DFT results

Mo$_2$AlC [R3m, No. 160], (11$\bar{2}$0) facet, 7.5 Å thick film by r2SCAN meta-GGA -> electronic DOS in a window of about ±0.2 eV centered on the Fermi energy 0.671 states/eV per atom
LiCaGaF$_6$ [P312, No. 149], (11$\bar{2}$0) facet, 10.2 Å thick film by DFT (PBEsol) -> surface energy σ 0.7 J m-2
wurtz-kesterite Li$_2$CoSnS$_4$, Bi substituting for Co, site fraction 1/4 by vdW-DF2 (remark: doubtful: it includes the strain energy of another functional's geometry) -> substitution energy E$_{sub}$ 1.0 eV
MgCd4S2Se3 [Cm], In substituting for Cd (site 2 of 4), 1 in 12 by DFT (PBEsol) -> calculated max. energy gap near E$_F$ 0.541 eV, calculated energy of the lowest unoccupied state relative to the highest occupied state 0.000 eV
SrPtAgGa$_2$ [Cmme, No. 67], Au substituting for Ag, site fraction 1/6 by r2SCAN meta-GGA -> substitution energy E$_{sub}$ -0.8 eV
SrMgPdSi$_2$ [I$\bar{4}$m2, No. 119] by SevenNet-0 (machine-learned potential) -> arithmetic mean of the Voigt and Reuss shear moduli 25.78 GPa, isotropic Young's modulus in the Voigt–Reuss–Hill (VRH) scheme 69.07 GPa, single-crystal elastic constant C11 102.1 GPa, single-crystal elastic constant C12 48.49 GPa, single-crystal elastic constant C13 59.26 GPa, single-crystal elastic constant C33 111.6 GPa
Ta$_2$NbRu$_2$Cu [P4mm, No. 99], (110) facet, 4.3 Å thick film by r²SCAN+SOC -> calculated E$_{gap}$ 0.0 eV
WAlO$_4$ [Cmmm, No. 65] by r2SCAN meta-GGA -> formation energy -2.7 eV atom⁻¹
TiPt$_3$ [I4/mmm, No. 139], (100) facet, 9.7 Å thick film by HISS (remark: doubtful: it includes the strain energy of another functional's geometry) -> surface energy σ 2.6 J m-2
NiAs-type titanium monosulfide, O substituting for S, site fraction 1/18 by r²SCAN+D3(BJ) -> electronic DOS in a window of about ±0.4 eV centered on the Fermi energy 0.585 states/eV per atom
ScAlInGaO$_6$ [R3, No. 146] by SevenNet-0 (machine-learned potential) -> K$_0$ 184 GPa
Ir$_2$Sn$_3$ [C2/c, No. 15] by DFT (PBEsol) -> electronic DOS in a window of about ±0.2 eV centered on the Fermi energy 0.363 states/eV per atom, arithmetic mean of the Voigt and Reuss shear moduli 34.88 GPa, isotropic Young's modulus in the Voigt–Reuss–Hill (VRH) scheme 95.29 GPa, Poisson's ratio ν$_H$ in the Hill approximation 0.366, longitudinal wave speed c$_L$ in a polycrystal 3.785 km s⁻¹, v$_t$ (polycrystal) 1.740 km s⁻¹
Sc$_5$GeS$_5$ [C2/m, No. 12], N substituting for S (site 2 of 3), site fraction 1/20 by DFT-LDA -> electronic DOS in a window of about ±0.4 eV centered on the Fermi energy 0.205 states/eV per atom
In$_8$As$_7$Sb [P$\bar{4}$m2, No. 115], neutral As antisite on the In site (next to 3 As and 1 Sb), 32 atoms per supercell by SG4 -> calculated max. energy gap near E$_F$ 0.214 eV, calculated energy of the lowest unoccupied state relative to the highest occupied state 0.214 eV
BaIn$_3$Bi, film with its surfaces parallel to the (100) planes, ca. 7 Å thick, outermost indium exchanged for lead by SOGGA -> E$_{vac}$ − E$_F$ 3.2 eV
PdPtGe [P6$_3$mc, No. 186], neutral missing Ge atom, pure-element reservoirs, 36-atom supercell by DFT (PBEsol) -> formation energy E$_f$ 2.7 eV
ScAlN$_2$ [Pm, No. 6], neutral missing Al atom (site 4 of 4), 32 atoms per supercell by DFT (PBEsol) (remark: doubtful: the moment doesn't fit the electron count, so bands are partly filled on this k-mesh) -> total spin magnetic moment of the cell 2.506 Bohr magnetons, largest atomic spin magnetic moment 0.509 Bohr magnetons
FePt$_3$Ni$_4$ [Immm, No. 71] by HSE06 hybrid DFT -> total magnetic moment per atom 1.0 Bohr magnetons per atom
La3AlO [Cmcm] by HSE12s -> electronic DOS in a window of about ±0.4 eV centered on the Fermi energy 0.710 states/eV per atom
BaAuIn$_2$Ge [I4mm, No. 107] by DFT (PBEsol) -> electronic DOS in a window of about ±0.4 eV centered on the Fermi energy 0.355 states/eV per atom
AgNCO [P21/m], H substituting for O, 1 in 8 by DFT-LDA (remark: doubtful: it includes the strain energy of another functional's geometry) -> substitution energy E$_{sub}$ 1.4 eV
Hg$_3$Zn$_2$Te$_5$ [Imm2, No. 44] by GW (G₀W₀@r²SCAN) -> calculated E$_g$^dir 0.717 eV
Hf$_6$C$_5$ [R$\bar{3}$m, No. 166], Ti substituting for Hf (site 2 of 3), site fraction 1/18 by DFT (PBEsol) -> substitution energy E$_{sub}$ 0.0 eV
La$_3$Pt$_2$Si$_4$ [C2/m, No. 12] by PET-OMat-S (machine-learned potential) -> cell volume per atom 22 Å3/atom